According to DFT-r2SCAN, diffusion of the interstitial O along the (112)[1-10] symmetric tilt grain boundary in θ-CuAl2 (remark: not checked against measurements) has a segregation energy of the defect from the CuAl<sub>2</sub> lattice interior (negative = trapped at the boundary) of -0.20 eV.
At the DFT-PBEsol level, diffusion of the interstitial C along the coincidence interface of Al-terminated θ-CuAl2(001) with N-terminated WC-type TaN(0001) (matched at 3:15 surface cells, rotated by 15°, TaN strained by 0.1% and -3.7%) (remark: the same calculation in r2SCAN missed its lab check; an idealized interface; metastable, as the host can rebuild around the defect) shows a segregation energy of the defect from the CuAl<sub>2</sub> lattice interior (negative = trapped at the boundary) of -0.52 eV.